DFT results

According to HSE06 on r2SCAN+rVV10 geometries, the 180° DW on (100) in o-Hf0.5Zr0.5O2 (Pca21) (with the tetragonal pattern reversed and the polar layers in register, cations ordered in planes that alternate along c, at +1% biaxial strain across the polar axis) (remark: not checked against measurements) has a wall energy of 353.5 mJ/m² and a barrier for the whole wall to move one step (with oxygen crossing the cation plane) of 28.7 mJ/m². At the rev-vdW-DF2 level, BH2 adsorbed on Mo(110) already carrying 1.7 (CH3)3CN adsorbates per square nanometre (lateral cell area: 1.75 nm²) (remark: this method missed its lab check on clean surfaces; the clean surface's cell may differ in width) shows a change in adsorption energy from the clean surface (positive if weaker) of -0.09 eV. At the DFT (LDA) level, zinc blende Al0.75Sc0.25N with Y on 12.5% of the cation sites (stress-free, one quasi-random Al30Sc12Y6N48 cell) (remark: not checked against measurements) shows a lattice constant a of 4.557 Å. According to LAK on r2SCAN geometries, a Ga atom (bonded to 4 O; 3.99 Å from the defect) at an O vacancy (charge +2; the missing O was bonded to 1 Ga and 2 Zn; nearest metals Ga at 2.5 Å, Zn at 2.8 Å, Zn at 2.9 Å, In at 3.0 Å and Ga at 3.7 Å) in low-density amorphous InGaZnO4 (4.75 g/cm³) (remark: such values missed their lab check; a learned potential made the glass) has a quadrupole coupling C_Q of ⁷¹Ga of 12.2 MHz. According to r2SCAN ΔSCF on r2SCAN+rVV10 geometries, an O atom (in C2H5O3Zn; bonded to C and O) of the adsorbed product of the step O-ZnEt* + O3 → O-Zn(OOOEt)* (earlier: ZnEt2 binds at O-H and loses Et as C2H6) on (0001) face of wurtzite-structure ZnO after hydroxylation, carrying 5.6 OH bridges per nm² (adsorbate coverage of 0.92 per nm²) (remark: its lab check passed, but had no case like this; the slab has an unscreened polarization field; the product may have lower forms; less sure, as electrons probably drifted into a level that the hole pulls down) has a final-state (screening) part of the O 1s shift (relative to the substrate's own line) of 0.96 eV. According to DD-PBE0 on HSE06 geometries, P(Ge)-V(Si) in zinc-blende SiGe (an ordered alloy, charge -2, spin 1/2, about Cs symmetry, nucleus: Si with 4 Ge at 2.40 to 2.44 Å, 4.44 Å from the atom with the most spin, mean of 2 alike) has a net spin on the atom (in its Voronoi cell) of 0.012 electrons. According to B2GP-PLYP-D3(BJ)//ωB97X-D3(BJ), dissociative electron attachment to gas-phase Nb(NH2)3 forming NH2⁻ and Nb(NH2)2 (remark: not checked against measurements) has a thermochemical threshold energy at 0 K of 3.28 eV. At the rev-vdW-DF2 level, an ordered monolayer of the carboxylic acid C9H18O2 (R-COOH → RCOO* + ½ H2, R = octyl) on bare W(110) (4.72 molecules per nm², 1 per cell) (remark: this kind of calculation missed its lab check; such tilts were far too large) shows a tilt of the tails from the surface normal of 35 degrees. At the LAK + Boltzmann transport with a constant mean free path level, AuBe (P213, cubic) (r2SCAN-relaxed structure) (remark: not checked against measurements) shows a transverse orbital magnetoresistance Δρ/ρ (averaged over three axes, with field times mean free path at 100 T nm) of 1.8 %, a transverse orbital magnetoresistance Δρ/ρ (averaged over three axes, with field times mean free path at 1000 T nm) of 59 %, a longitudinal orbital magnetoresistance Δρ/ρ (averaged over three axes, with field times mean free path at 100 T nm) of 0.86 % and a longitudinal orbital magnetoresistance Δρ/ρ (averaged over three axes, with field times mean free path at 1000 T nm) of 24 %. At the LAK on r2SCAN geometries level, In-substituted 3C-SiC (F-43m, 0.926% of the C sublattice, dopant concentration 4.5×10²⁰ cm⁻³) (neutral dopants arranged periodically, fixed undoped r2SCAN cell, without spin-orbit interaction) (remark: not checked against measurements) shows a share of the conduction band edge on In of 1.6 % and a spin splitting of the conduction band edge (minority minus majority) of 0.007 eV. According to DD-r2SCAN, V(Sn)-H(i) in cassiterite (SnO2) (lowest-energy configuration for each charge state) (remark: not checked against measurements) has a transition level above valence band (-2/-3) of 2.86 eV, a pressure coefficient of the transition level's height above the valence band (-2/-3) of 6 meV/GPa and a pressure coefficient of the transition level's depth below the conduction band (-2/-3) of 48 meV/GPa. At the ωB97M-V//ωB97X-D3(BJ) level, gaseous PhNO2 (name: nitrobenzene) (remark: not checked against measurements) shows a vertical electron affinity of 0.58 eV and an anion vertical detachment energy of 1.36 eV. At the PBEsol at r2SCAN's lattice level, In(Si)-C(i) in Si (charge -1, Cs symmetry, local vibrational mode: the 3rd highest of 3, mostly of atoms other than the defect's C) shows a harmonic wavenumber (64-site cell, one k-point) of 534 cm-1. At the r2SCAN+rVV10 level, the reaction Ta(NMe2)5 → Ta(NMe2)4* + NMe2* (Ta(NMe2)5 = pentakis(dimethylamido)tantalum) at a full inhibitor layer of butanethiol (bound by BuSH → C4H9S* + ½ H2; 6.1 per nm²), less one molecule per cell, on clean Cu(111) surface (slab cell with a surface area of 1.48 nm²) (remark: not checked against measurements; a surface atom is drawn up, over an unknown barrier; an unconfirmed saddle) shows a transition-state energy (relative to the separated reactants) of 2.65 eV, an activation barrier (from the adsorbed state) of 3.25 eV and a shift of the transition-state energy by the inhibitor (inhibited less uninhibited surface, each at its best site) of 2.74 eV. At the r2SCAN-D4//PBE0-D3(BJ) level, the gas-phase reaction SiHMe(OEt)2 → SiH2Me(OEt) + MeCHO (remark: not checked against measurements) shows an activation enthalpy at 298 K (one step) of 258.6 kJ/mol. According to DD-RSH-CAM, interstitial Ag in monoclinic ZrO2 (P21/c) (remark: a lower state may be missing; less sure for a partly filled d or f shell; this method missed its lab check) has a transition level above valence band (+3/+2) of 1.74 eV, a transition level below conduction band (+3/+2) of 4.55 eV, a transition level above valence band (+2/+1) of 2.18 eV, a transition level below conduction band (+2/+1) of 4.11 eV, a transition level above valence band (+1/-1) of 5.38 eV and a transition level below conduction band (+1/-1) of 0.91 eV. At the ωB97M-V/SMD//B3LYP-D4 level, the first transition state in the aqueous cleavage of the Si-Si bond of SiH(SiH3)2-SiH3 (a cluster model of silicon) by water (helped by NH3) (3 further explicit waters, etchant at 1 mol/L, associative path; at this point: Si-O forms) shows a Si-Si Wiberg bond order (bond to the leaving group) of 0.98, an intrinsic atomic orbital charge on the central Si of 0.14 e, an intrinsic atomic orbital charge on the leaving Si of 0.39 e and a Si-O Wiberg bond order (forming bond) of 0.20. According to HSE06 ΔSCF on r2SCAN+rVV10 geometries, a surface O atom (bonded to Ti, and to Zn of the adsorbate; accepting an H bond from O; 0.1 Å below the adsorbate-free surface's top heavy atom) beside the adsorbed product of the step O-H* + ZnEt2 → O-ZnEt* + C2H6 on (001)-oriented anatase TiO2 after surface hydroxylation (4.7 × 10¹⁴ terminal OH groups/cm²) (adsorbate coverage of 0.78 per nm²) (remark: its lab check passed, but had no case like this; the real surface's full reconstruction is left out; the product may have lower forms) has a core-level O 1s binding energy (from the vacuum level of the adsorbate-free surface, calibrated to one measured line) of 535.65 eV and a core-level O 1s binding-energy shift (relative to the substrate's own line) of -0.10 eV. According to PBEsol + Boltzmann transport with a constant relaxation time, Lu4Ru7Ge6 (Im-3m, cubic) (r2SCAN-relaxed structure) (remark: the same calculation in r2SCAN missed its lab check on Hall coefficients for a constant mean free path; the mean Hall coefficient's sign depends on the scattering that is assumed) has an ordinary weak-field Hall coefficient at 295 K (negative if electron-like) of -5.11 ×10⁻¹⁰ m³/C. At the rev-vdW-DF2 level, SiF3 on the silicon-terminated PtSi(011) surface, Miller index referred to axes b < a < c shows a net Bader charge on the adsorbate of -0.21 e, a work function change on adsorption (one adsorbate per 1.58 nm²) of 0.29 eV and a highest harmonic wavenumber of the adsorbate of 906 cm-1. According to r2SCAN+rVV10, the reaction Al-N + H2O → Al-OH + H-N of one molecule with one Al-N bond in Al3O3N in the amorphous state (at one 1.87 Å bond picked for a low transition state, with the attacked Al bonded to 2 O and 2 N, and the leaving N to 4 Al at angles of 82°, 110° and 156° to the bond, in the product) (remark: a learned potential made the glass; other bonds change too) has a Bader charge of the attacked Al of 2.46 e, a Bader charge of the leaving N of -2.07 e, a Bader charge of the molecule's O of -1.48 e and a Bader charge of the transferred H of 0.44 e. According to r2SCAN+rVV10, non-polar orthorhombic (Pbcn) ZrO2 with In on 12.5% of the cation sites and Ta on 12.5% of the cation sites (stress-free, one quasi-random Zr24In4Ta4O64 cell) has a volume per cation site of 36.61 Å³. At the scalar-relativistic r2SCAN level, the C + Ir system (two neutral atoms in free space) (for the lowest state found, signed by the polarity of the iridium end) shows a dipole moment (1.1 Å apart) of 0.09 D, a dipole moment (1.2 Å apart) of 0.67 D, a dipole moment (1.3 Å apart) of 1.18 D and a dipole moment (1.4 Å apart) of 1.59 D. According to hybrid DFT (HSE06), tin diffusing interstitially in GaAs (path: the lowest for long-range travel, charge +2) (remark: a rival form or path lies close; the same calculation in r2SCAN missed its lab check) has a lowest principal value of the saddle's elastic dipole less the ground state's orientation average (positive if it expands the crystal) of -3.0 eV, a middle principal value of the saddle's elastic dipole less the ground state's orientation average (positive if it expands the crystal) of -0.3 eV and a highest principal value of the saddle's elastic dipole less the ground state's orientation average (positive if it expands the crystal) of 2.0 eV.